formula & case & functional & remark & result \\
\hline
amorphous-phase Ga$_2$O$_3$ & O atom (bonded to 3 Ga; 3.52 Å from the defect) at interstitial H (charge -1; as H on metal; nearest metals Ga at 1.5 Å, Ga at 3.0 Å, Ga at 3.1 Å, Ga at 3.1 Å and Ga at 3.2 Å) & LAK on r2SCAN geometries & such values missed their lab check; a learned potential made the glass; usually not the lowest form at this charge; the sign means little, as η is near 1 & NQCC C_Q for ¹⁷O 4.21 MHz \\
amorphous InGaZnO4 (cooled at 270 K/ps) & O atom (bonded to 2 In and 2 Ga at 1.89 to 2.25 Å), defect-free, quenched sample 2 & HSE06 on r2SCAN geometries & such values missed their lab check; a learned potential made the glass & NQCC C_Q for ¹⁷O 2.93 MHz \\
amorphous indium gallium zinc oxide with an atomic ratio of In:Ga:Zn = 4:1:1 & O atom (bonded to 3 In and 1 Zn; 2.82 Å from the defect) at an O vacancy (charge 0; the missing O was bonded to 2 In, 1 Ga and 1 Zn; nearest metals Ga at 1.3 Å, In at 2.0 Å, In at 2.4 Å, Zn at 2.5 Å and In at 3.5 Å) & r2SCAN & such values missed their lab check; a learned potential made the glass & NQCC C_Q for ¹⁷O -3.99 MHz; EFG asymmetry parameter η 0.79 \\
amorphous indium gallium zinc oxide with an atomic ratio of In:Ga:Zn = 1:1:4 & O atom (of a hydroxyl; neighbours Zn at 2.03 Å (which has 4 O), Zn at 2.05 Å (4 O), Zn at 2.10 Å (4 O); H at 1.003 Å; 1.0 Å from the defect) at interstitial H (charge -1; as a hydroxyl; nearest metals Zn at 2.5 Å, Zn at 2.5 Å, Zn at 2.5 Å, Zn at 2.6 Å and Zn at 3.1 Å) & r2SCAN & such values missed their lab check; a learned potential made the glass; metals trap two of the electrons, and in HSE06 such forms are almost never as stable as charge +1 & NQCC C_Q for ¹⁷O -3.96 MHz; EFG asymmetry parameter η 0.48 \\